First-principles data

* AlB2PAs2 (Imm2): PBE0 computed largest Eg near the Fermi energy 1.993 eV, computed E_LUMO − E_HOMO 1.993 eV
* KMgAuSe2 (P2/c), neutral missing Mg atom, 30-atom cell: RS-DDH computed largest Eg near the Fermi energy 2.447 eV, computed E_LUMO − E_HOMO 2.447 eV